| Compound | Symmetry | Case | Functional | Remark | Result |
|---|---|---|---|---|---|
| amorphous GaZnO_x (Ga/Zn = 5/1) | - | O atom (bonded to 2 Ga and 1 Zn; 2.48 Å from the defect) at interstitial H (charge -1; as a hydroxyl; nearest metals Ga at 2.3 Å, Ga at 2.4 Å, Ga at 2.4 Å, Ga at 2.9 Å and Ga at 3.0 Å) | LAK on r2SCAN geometries | such values missed their lab check; a learned potential made the glass; metals trap two of the electrons, and in HSE06 such forms are almost never as stable as charge +1 | ¹⁷O quadrupolar coupling constant C_Q 4.75 MHz |
| hexagonal TaSi$_2$ | P6$_2$22 | Zr substituting for Ta at the (0001) stacking fault, one half-crystal displaced by 1/6[2$\bar{1}$$\bar{1}$0] relative to the other | r2SCAN | not checked against measurements | E$_{seg}$ at the site nearest the fault plane, negative for binding -0.022 eV; change in fault energy per 1% of sites, estimated for a dilute random solid solution 2.8 mJ/m² |